Simulation summary

Q: What does PBEsol on rescaled r2SCAN geometries give for nitrogen diffusing interstitially in NiSi [Pnma] (remark: not checked against measurements; one hop wasn't confirmed by a DFT saddle, so a barrier may be higher; reaching this path from the most stable site may cost more)?
A: The 3D migration energy barrier Em without zero-point correction is 1.03 eV and the ZPE-corrected 3D migration barrier (ZPE from r2SCAN) is 1.00 eV.

Task: estimate the r2SCAN+rVV10 on rescaled r2SCAN geometries result for carbon diffusing interstitially in Nb [Im-3m] (remark: the same calculation in r2SCAN missed its lab check on diffusivities).
Answer: 3D migration energy barrier Em without zero-point correction 1.39 eV and ZPE-corrected 3D migration barrier (ZPE from r2SCAN) 1.36 eV

Task: estimate the PBEsol on rescaled r2SCAN geometries result for fluorine diffusing interstitially in Ti [P63/mmc] (remark: not checked against measurements).
Answer: 3D migration energy barrier Em without zero-point correction 1.40 eV and ZPE-corrected 3D migration barrier (ZPE from r2SCAN) 1.39 eV

Q: What does r2SCAN+rVV10 on rescaled r2SCAN geometries give for helium diffusing interstitially in RuAl [Pm-3m] (remark: not checked against measurements; the barrier differs much at the rougher settings that chose the path)?
A: The 3D migration energy barrier Em without zero-point correction is 0.39 eV and the ZPE-corrected 3D migration barrier (ZPE from r2SCAN) is 0.38 eV.

Task: estimate the r2SCAN result for hydrogen diffusing interstitially in Pt [Fm-3m] (remark: this method missed its lab check on activation energies; run without spin, though r2SCAN would give the crystal moments).
Answer: 3D migration energy barrier Em without zero-point correction 0.11 eV and 3D migration energy barrier Em with zero-point correction 0.09 eV

Task: estimate the r2SCAN result for hydrogen diffusing interstitially in TiAl [P4/mmm] (remark: not checked against measurements; run without spin, though r2SCAN would give the crystal moments).
Answer: 3D migration energy barrier Em without zero-point correction 0.86 eV and 3D migration energy barrier Em with zero-point correction 0.87 eV

Q: What does r2SCAN give for S migration by the interstitial mechanism in CuAl2 [I4/mcm] (remark: not checked against measurements)?
A: The 3D migration energy barrier Em without zero-point correction is 2.14 eV and the 3D migration energy barrier Em with zero-point correction is 2.12 eV.

Q: What does RPBE on rescaled r2SCAN geometries give for nitrogen diffusing interstitially in OsAl [Pm-3m] (remark: not checked against measurements)?
A: The 3D migration energy barrier Em without zero-point correction is 1.52 eV and the ZPE-corrected 3D migration barrier (ZPE from r2SCAN) is 1.49 eV.